crystal, system, theory, remark, In_Rh–V_Rh pair migration barrier along [-101] [eV], In_Rh–V_Rh pair migration barrier along [1-21] [eV]
"diffusion of In along the Rh(111)–α-Al2O3(0001) coincidence boundary, Al2O3 being Al-terminated", "3:1 lattice match, 30° rotation, strains of -2.2% and -2.2% in Al2O3", r2SCAN, this method missed its lab check; an idealized interface; the cell's two interfaces act on each other across the thin layer, 1.82, 1.82